Simulation summary

When a (100)-oriented In4AlPSb4 surface (Imm2) (film thickness 4.4 Å) is calculated with HISS (remark: doubtful: this k-mesh is coarse for a metal), the ionization energy is 5.59 eV.

When a (100)-oriented RbMgAgTe2 surface (I-4m2) (film thickness 6.7 Å) is calculated with SOGGA, the ionization energy is 3.54 eV.

When a (101)-oriented scheelite LaNbO4 surface (film thickness 4.9 Å) is calculated with DFT-PBEsol, the ionization energy is 6.90 eV.

We ran DFT-r2SCAN on a (001)-oriented CdTe surface (Pnma) (film thickness 11.5 Å) and found that its ionization energy is 5.61 eV. In experiments on CdTe (F-43m), the ionisation energy is 5.72 eV.

When an isolated sheet of HfSSe is calculated with DFT-r2SCAN, the ionization energy is 6.21 eV.

We ran DFT (LDA) on a (11-20)-oriented KTlO2 surface (R-3m) (film thickness 3.4 Å) and found that its ionization energy is 4.80 eV.

When a (100)-oriented CsAc2F7 surface (Cmmm) (film thickness 11.6 Å) is calculated with HISS+SOC, the ionization energy is 9.31 eV.

We ran DFT (LDA) on a (001)-oriented CsGaSe2 surface (C2/c) (film thickness 11.3 Å) and found that its ionization energy is 5.13 eV.

We ran DFT-r2SCAN on a (001)-oriented HfTi2GeO8 surface (Immm) (film thickness 9.8 Å) and found that its ionization energy is 7.32 eV.

We ran DFT-r2SCAN on the (010) surface of ZnTiO3 (Cmc21) (13.7 Å film) and found that its ionization energy is 6.45 eV.

We ran DFT (LDA) on a (001)-oriented YAgS2 surface (C2/m) (film thickness 12.2 Å) and found that its ionization energy is 5.54 eV.

When an isolated sheet of CoSbS3 (C2/m) (number of layers: 2) is calculated with DFT-r2SCAN, the ionization energy is 5.18 eV.